Simulation summary

crystal & space group & system & method & result \\
\hline
Y2Mo2Ge2C & - & (100) film, about 9 Å thick (on the ordered crystal's own axes), with W for the outermost Mo & PBEsol & work function 3.73 eV \\
Zn2VO4 & Imma & Al substituting for Zn (6-fold site), 1 in 8 & r2SCAN & substitution energy -4.15 eV \\
MgMnF4 & C2/c & (001) surface, 3.6 Å film & HISS & computed band gap 6.65 eV \\
Ca$_2$Ir$_2$GaAl(001) surface & C2/c, #15 & 8.3 Å film & HSE06 & computed band gap 0.00 eV \\